Calculated properties

With PBEsol, we obtain for niobium nitride in Fm-3m (under (111)[1-10] shear, all other stress components relaxed) (remark: the same calculation in r2SCAN missed its lab check; in r2SCAN the structure is unstable, or nearly so, even before it's strained; earlier instabilities weren't tested) an ideal shear strength (first peak of the true stress) of 14.3 GPa.
Calculations on aluminum arsenide in F-43m ((111)[11-2] shear at a constant hydrostatic pressure of 4 GPa, other stress components relaxed, stress and strain relative to the hydrostatic state) with r²SCAN (remark: not checked against measurements) yield an ideal shear strength (first peak of the true stress) of 5.85 GPa and an engineering shear strain at the peak stress of 38.5 %.
Calculations on ruthenium in Fm-3m (under (110)[1-10] shear, all other stress components relaxed) with r²SCAN (remark: this method missed its lab check; in r2SCAN an instability sets in before the peak) yield an ideal shear strength (first peak of the true stress) of 28.9 GPa and a ratio of the ideal strength to the shear modulus of 0.226.